Within r2SCAN with half a core hole, an O atom (neighbours In at 2.05 Å (which has 5 O), In at 2.13 Å (6 O), In at 2.17 Å (6 O)) in amorphous In-Ga oxide (In:Ga = 2:1) (defect-free, quenched sample 6, 1 eV broadening, energy scale calibrated to ZnO's measured peak) (remark: such values missed their lab check; a learned potential made the glass) is found to have an onset of the O K-edge absorption (where the cross-section reaches 0.25 Mb) of 531.24 eV, a centroid of the O K-edge absorption (over 528 to 548 eV) of 538.19 eV, a peak energy of the O K-edge absorption (1st of 2 peaks) of 533.6 eV and a peak energy of the O K-edge absorption (2nd of 2 peaks) of 538.9 eV. the reaction SiF3N(CH3)2* → N(CH3)2* + SiF3* on Si-terminated IrSi(011) (axes b < a < c) was studied in harmonic transition-state theory on rev-vdW-DF2 (remark: this method missed its lab check on barriers), where its log10 of the reaction probability per collision from the gas (300 °C) equals -0.2. Within DFT-HSE06, interstitial H near the interfaces of the Si(001)/SiO₂/ZrO₂ stack (1.4 Å into amorphous ZrO₂ from interface 3 (the second SiO₂/ZrO₂ interface), bonded to 1 O at charge +1 and to 2 Zr at charge -1) (remark: one site in one model; not converged with the cell's size; this method missed its lab check) is found to have a transition level above valence band of Si (+1/-1) of 0.52 eV, a transition level below conduction band of Si (+1/-1) of 0.61 eV, a transition level above valence band of amorphous ZrO2 (+1/-1) of 3.79 eV, a transition level below conduction band of amorphous ZrO2 (+1/-1) of 1.27 eV, a transition level above valence band of amorphous SiO2 (+1/-1) of 4.37 eV and a transition level below conduction band of amorphous SiO2 (+1/-1) of 3.11 eV. An O atom (bonded to 2 In and 3 Zn; 3.03 Å from the defect) at interstitial H (charge -1; as H on metal; nearest metals In at 1.8 Å, Zn at 2.7 Å, In at 2.8 Å, Zn at 2.9 Å and Zn at 2.9 Å) in amorphous In-Zn oxide (In:Zn = 1:5) was studied in HSE06 on r2SCAN geometries (remark: such values missed their lab check; a learned potential made the glass; usually not the lowest form at this charge; includes a lasting rearrangement of the glass), where its quadrupole coupling C_Q of ¹⁷O equals -1.31 MHz. Within r2SCAN+rVV10 on rev-vdW-DF2 geometries, an ordered monolayer of the phosphonic acid C6H7O3P (R-PO(OH)2 → RPO3H* + H*, R = phenyl, H* on a surface anion) on bare α-Al2O3(1-102) (remark: not checked against measurements; a small difference, which magnifies errors; at one density or more, protons moved, so the layer isn't quite the equation's product) is found to have a reaction energy per added molecule (on going from 2.74 to 4.11 per nm², negative if favourable) of -4.8 eV. Within harmonic transition-state theory on rev-vdW-DF2, the surface reaction MoOCl₄(ads) + Al(ads) → MoOCl₃(ads) + AlCl(ads) on Mo(110) bearing 14.3 preadsorbed Al per nm² (lateral cell area: 1.12 nm²) (remark: this method missed its lab check on clean surfaces' barriers; it may split as it lands; only an estimate, as no saddle converged; may be too fast, as any rise to the separated fragments isn't counted) is found to have a log10 of the forward rate constant in s⁻¹ (200 °C, per site at unit coverages) of 6.1, a log10 of the forward rate constant in s⁻¹ (300 °C, per site at unit coverages) of 7.4 and a log10 of the forward rate constant in s⁻¹ (400 °C, per site at unit coverages) of 8.3. Ptᵢ in zincblende BN was studied in DFT-HSE06, where its distance from the Pt atom to its nearest neighbour, N (charge +2) equals 1.90 Å. Within DFT-r2SCAN, an H atom (neighbours Zn at 1.69 Å (which has 3 O), In at 2.08 Å (5 O), Zn at 2.16 Å (4 O); nearest O at 2.63 and 2.84 Å) at an O vacancy holding one H (charge +1; as H on metal; the missing O was bonded to 2 In and 2 Zn; nearest metals Zn at 2.0 Å, In at 2.1 Å, Zn at 2.1 Å, In at 2.5 Å and Zn at 2.9 Å) in amorphous In-Zn oxide (In:Zn = 1:2) (remark: such values missed their lab check, which had only other elements; a learned potential made the glass) is found to have a quadrupole coupling C_Q of ²H of 0.041 MHz and a field-gradient asymmetry η of 0.31. The etch step (*N)Si(OH)3 + H2O(g) → *NH + Si(OH)4(g) (H2O breaking the last Si-N back bond, with a neighbouring group of the surface as the proton's relay; once the site has reacted with 2 H2O) on amorphous Si₃N₄ surface terminated with 4.3 NH₂ and 4.3 NH per nm² (initial coordination shell of the reacting Si: 3 O at 1.63, 1.64 and 1.64 Å plus 1 N at 1.71 Å, scissile bond 1.71 Å, supercell area 1.16 nm²) was studied in HSE06-D3(BJ)//r2SCAN+rVV10 (remark: r2SCAN+rVV10 missed its lab check on barriers; a lower path may exist; its edge-sharing tetrahedra may be unusually reactive; one patch of a glass that a learned potential made; one site of one small amorphous model; the surface is metastable, as it has a lower form), where its activation barrier (from the adsorbed state) equals 3.86 eV, its transition-state energy (relative to the separated reactants) equals 3.25 eV and its reverse barrier (from the adsorbed products) equals 3.55 eV. the reaction Rh(acac)(cod)* → Rh(cyclo[CCH2CH2CHCHCH2CH2CH])(acac)* + H* on Rh(211) precovered with 11.2 B per nm² (1.78 nm² cell, acac: acetylacetonate, cod: 1,5-cyclooctadiene) was studied in rev-vdW-DF2, where its C-H distance in the transition state (breaking bond) equals 1.59 Å, its magnitude of the transition state's imaginary frequency (rigid slab) equals 435 cm-1, its net Bader charge on the adsorbate in the transition state equals -0.34 e and its zero-point correction to the forward barrier equals -0.18 eV. Within r2SCAN ΔSCF, Re on Mg's site in MgO (Fm-3m) (charge -1, atom: O with 5 Mg at 1.98 to 2.08 Å and 1 Re at 2.26 Å, 2.3 Å from the defect) (remark: such values missed their lab check) is found to have a core-level O 1s binding-energy shift (relative to the perfect crystal) of -0.60 eV, an initial-state part of the O 1s shift (relative to the perfect crystal) of -0.33 eV and a final-state (screening) part of the O 1s shift (relative to the perfect crystal) of -0.27 eV. Within RPBE ΔSCF on r2SCAN+rVV10 geometries, a C atom (bonded to 2 H, C and Al) of intact adsorbed AlEt3 on TaN(100) (cubic, clean, distorted) (0.65 nm⁻² coverage) (remark: not checked against measurements; the thin slab distorts; the surface is metastable, as it has a lower form; the slab is probably too thin, so it may be 0.4 eV off; the hole is probably overscreened in this small cell) is found to have a core-level C 1s binding-energy shift (relative to C bonded to 2 H, C and Al in gaseous AlEt3, after adding the adsorbate-free surface's work function) of -1.58 eV. Within r2SCAN+rVV10, SiH3(NMe2) adsorbed on fluorinated monoclinic ZrO2(001), with 7.5 bridging F per nm² (not dissociated, surface concentration 0.93E14 cm-2) is found to have a shortest bond from adsorbate N to surface Zr of 2.46 Å, a largest change in Si-N bond length on adsorption of 0.095 Å, a largest change in C-N bond length on adsorption of 0.038 Å and a largest change in Si-H bond length on adsorption of -0.011 Å. AlSb (F-43m) with a substitutional beryllium concentration of 1.1×10²¹ cm⁻³ (6.25% of the aluminum sublattice) (periodically repeated neutral impurity, at the pure host's r2SCAN+rVV10 lattice constants, SOC not included) was studied in DFT-r2SCAN (remark: not checked against measurements), where its energy of the conduction valley at L relative to the band edge (undoped host) equals 0.229 eV, its change on doping in the energy of the conduction valley at L relative to the band edge equals -0.006 eV, its energy of the conduction valley at Γ relative to the band edge (undoped host) equals 0.626 eV and its change on doping in the energy of the conduction valley at Γ relative to the band edge equals -0.018 eV. Within RPBE on rescaled r2SCAN geometries, interstitial F (Fᵢ) diffusion in tantalum nitride (Ta₅N₆) (P6₃/mcm) (remark: not checked against measurements; the real crystal is probably full of vacancies, unlike this ideal one) is found to have a migration barrier for diffusion in three dimensions (without zero-point energy) of 3.21 eV and a migration barrier for diffusion in three dimensions (with zero-point energy from r2SCAN) of 3.22 eV. Within DFT-HSE06, a B_Si-S_O pair in quartz (SiO₂) (P3₂21) (charge 0, spin 1/2, about C1 symmetry, nucleus: B with 3 O at 1.37 Å, part of the defect, 2.52 Å from the atom with the most spin) (remark: in a test radical the isotropic part was over 25% off the all-electron value) is found to have a principal ¹¹B hyperfine value (smallest in size) of 0.68 MHz, a principal ¹¹B hyperfine value (middle in size) of -1.35 MHz, a principal ¹¹B hyperfine value (largest in size) of -2.13 MHz and a core-polarization part of the isotropic ¹¹B hyperfine coupling of 0.23 MHz. Within B2GP-PLYP-D3(BJ)//ωB97X-D3(BJ), the gas-phase ion-pair formation e⁻ + MgCp2(OH2) → MgCp(OH2)⁺ + Cp⁻ + e⁻ (remark: not checked against measurements) is found to have a thermochemical threshold energy at 0 K of 6.53 eV. zinc blende Al0.75Sc0.25N with C on 4.17% of the anion sites and O on 4.17% of the anion sites (stress-free, one quasi-random Al36Sc12C2N44O2 cell) was studied in HSE06 on r2SCAN+rVV10 geometries (remark: not checked against measurements), where its highest filled level relative to the wurtzite phase's (aligned at the anions) equals -0.18 eV and its lowest empty level relative to the wurtzite phase's (aligned at the anions) equals -0.79 eV. The band of the rock of NH2 bonded to Al and Mo (one mode per cell) at the reacting site after the step N-H* + MoO2Cl2 → N-MoO2Cl* + HCl on NH₂/H-terminated AlN(10-10) (one NH₂ on each surface Al, one H on each surface N) (A_cell = 0.9 nm²) was studied in DFT-PBEsol (remark: the product may have lower forms; less sure, as it couples to atoms that were held), where its harmonic wavenumber equals 598 cm-1. Within LC-ωPBE-D3(BJ)/SMD//B3LYP-D4 with no outer waters and a literature proton hydration energy, the solution-phase equilibrium [Fe(C₂H₄NO₂)(H₂O)₄]⁺ ⇄ [Fe(C₂H₄NO₂)(OH)(H₂O)₃] + H⁺ (solvent: water) (ligand, in any protonation state: glycinate) (remark: the same calculation in ωB97M-V/SMD missed its lab check; the method's mean absolute error on like measurements is 4.1 log units) is found to have a pKa at 25 °C of 11.9. Within r2SCAN+rVV10//rev-vdW-DF2, solid Re(C10H15)(CO)3 (C10H15 has SMILES CC1=C(C)CC(C)=C(C)[CH-]1) (hypothetical molecular crystal, P21/c, primitive cell containing 4 f.u., structure prototype: the Mn analog) (remark: the same calculation in rev-vdW-DF2 missed its lab check on differences between like compounds; melting and decomposition are ignored) is found to have a log10 of the vapor pressure in Pa (25 °C) of -1.9, a log10 of the vapor pressure in Pa (75 °C) of 0.7, a log10 of the vapor pressure in Pa (125 °C) of 2.5 and a sublimation temperature at a vapor pressure of 1 Torr of 386 K. RuCl₂(CO)₃(ads) → RuCl(CO)₃(ads) + Cl(ads) on Ru(0001) at a Cl precoverage of 3.9 nm⁻² (lateral cell area: 1.02 nm²) was studied in harmonic transition-state theory on rev-vdW-DF2 (remark: this method missed its lab check on clean surfaces' barriers; the layer rearranges into a higher form than its reference, and a lower one may exist; may be too fast, as any rise to the separated fragments isn't counted), where its log10 of the forward rate constant in s⁻¹ (200 °C) equals 10.5, its log10 of the forward rate constant in s⁻¹ (300 °C) equals 10.8 and its log10 of the forward rate constant in s⁻¹ (400 °C) equals 11.0. A Zn atom (bonded to 3 O at 1.86 to 1.93 Å; 2.6 Å from the defect's centre; 1.1 Å into the amorphous InGaZn4O7 from the interface) at an O vacancy (charge +2; 2.2 Å into the amorphous InGaZn4O7 from the interface) in a stack of amorphous Al2O3 on amorphous InGaZn4O7 was studied in PBEsol ΔSCF on HSE06 geometries (remark: atoms' shifts narrowly missed their lab check; one small model of the interface), where its core-level Zn 2p binding-energy shift (relative to the mean line inside the amorphous InGaZn4O7 without the defect) equals 1.47 eV, its initial-state part of the Zn 2p shift (relative to the mean line inside the amorphous InGaZn4O7 without the defect) equals 1.51 eV and its final-state (screening) part of the Zn 2p shift (relative to the mean line inside the amorphous InGaZn4O7 without the defect) equals -0.04 eV. A C_O-Mg_Hf pair in monoclinic HfO₂ (charge +1, spin 1/2, on the O site with 3 Hf at a mean 2.08 Å, about C1 symmetry, nucleus: Mg with 6 O at 1.97 to 2.46 Å and 1 C at 2.16 Å, part of the defect, 2.16 Å from the atom with the most spin) was studied in DFT-HSE06 (remark: the isotropic part lacks core polarization), where its isotropic ²⁵Mg hyperfine coupling a equals -14.5 MHz and its axial ²⁵Mg hyperfine coupling b (A∥ = a + 2b) equals -1.88 MHz. the surface reaction Si₃H₈* → SiH₃SiH₂SiH₂* + H* on the silicon-terminated (111) face of C54-phase TiSi₂ at an initial CH₃ coverage of 10.3 per nm² (lateral cell area: 1.36 nm²) was studied in harmonic transition-state theory on rev-vdW-DF2 (remark: this method missed its lab check on clean surfaces' barriers; the layer has a lower arrangement that the search missed; the surface itself rearranges; the layer rearranges into a lower form than its reference; may include a further rebuilding of the surface; the barrier may be too low, as DFT didn't follow the whole path), where its log10 of the reaction probability per collision from the gas (300 °C, if the layer doesn't block it) equals -15.5. the reaction CoCp2* → Co(Cp)* + (Cp)* on Co/Si-terminated CoSi(100) precovered with 14.1 Si per nm² (lateral cell area: 1.56 nm²) was studied in RPBE//rev-vdW-DF2 (remark: DFT didn't follow the whole path), where its activation barrier from the adsorbed reactant equals 1.82 eV and its energy of the transition state relative to the gas-phase reactant equals 1.42 eV. the reactant complex of the gas-phase abstraction Ru(CH2CHCH2)2(cod) + CH3 → Ru(cyclo[CH2CH2CHCHCH2CHCHCH])(CH2CHCH2)2 + CH4 (doublet; cod: 1,5-cyclooctadiene) was studied in ωB97M-V//ωB97X-D3(BJ) (remark: not checked against measurements), where its enthalpy at 298 K relative to the separated reactants equals -3.2 kJ/mol. Within DFT-r2SCAN, Mg on Si's site next to Si on C's site in 4H-SiC (P63mc) (4H polytype, charge +3, Cs symmetry, local vibrational mode: the 2nd highest of 4, mostly of atoms other than the defect's Si, in a phonon gap) (remark: its lab check passed, but had no case like this) is found to have an isotope shift of the harmonic wavenumber (¹³C in place of ¹²C at a C 1.97 Å from the defect's Si) of -11.1 cm-1. gaseous NbF5(SMe2) (name: (dimethyl sulfide)pentafluoroniobium) was studied in binary-encounter-Bethe (BEB) theory on G0W0 levels//ωB97X-D3(BJ) (remark: not checked against measurements), where its peak total electron-impact ionization cross section equals 18.9 Å² and its electron energy at the peak of the ionization cross section equals 95 eV. Within LC-ωPBE-D3(BJ)/SMD//B3LYP-D4, ZrO₂ etching by aqueous HF₂⁻ plus NH₄⁺ (cluster Zr(OH)₃-OZr(OH)₃, Zr-O bond broken) (3 extra explicit H2O, [preassociated etchant] = 1 M, via initial coordination of the entering group to the metal) (remark: this method missed its lab check; the metal has fewer neighbors than in many solids, so may react far more easily than its film; the metal may hold too few waters; ωB97M-V's barriers on metals are below measured ones; forms with a further bridge, which can be much lower, were left out) is found to have a Gibbs energy barrier at 25 °C (largest rise from the reactants or any minimum reached first) of 47.5 kJ/mol and a log10 of the Eyring rate per bond in s⁻¹ (25 °C, 1 mol/L of preassociated etchant) of 4.5. A surface O atom (bonded to H and Zn, and to Zn of the adsorbate; 0.6 Å above the adsorbate-free surface's top heavy atom) beside the adsorbed product of the step O-H* + ZnMe2 → O-ZnMe* + CH4 on hydroxylated wurtzite ZnO(0001) surface with 5.6 OH per nm² in bridge sites (0.92 nm⁻² coverage) was studied in PBEsol ΔSCF on r2SCAN+rVV10 geometries (remark: its lab check passed, but had no case like this; the slab has an unscreened polarization field; the slab's own field lowers the top's lines by roughly 0.2 eV against the substrate's; the product may have lower forms), where its core-level O 1s binding energy (from the vacuum level of the adsorbate-free surface, calibrated to one measured line) equals 534.60 eV and its core-level O 1s binding-energy shift (relative to the substrate's own line) equals 1.08 eV. Within DFT-r2SCAN, monoclinic (P21/c) ZrO2 with Sc on 6.25% of the cation sites and W on 3.12% of the cation sites (stress-free, one quasi-random Zr29Sc2WO64 cell) (remark: not checked against measurements) is found to have a shortest edge of the pseudocubic cell of 5.143 Å, a middle edge of the pseudocubic cell of 5.212 Å and a longest edge of the pseudocubic cell of 5.324 Å.